Simulation summary

Crystal, Case, Method, net charge of the reacting As atom from Bader analysis of the transition state [e], net charge of the reacting Ga atom from Bader analysis of the transition state [e]
otherwise bare GaAs(110) with its in-plane lattice constants changed by −3.0%, "reaction H* + H* → H2(g) (recombinative desorption) at two bonded surface atoms (Ga-H and As-H), cell cross-section 1.27 nm² parallel to the surface", r2SCAN+rVV10, -0.54, 0.81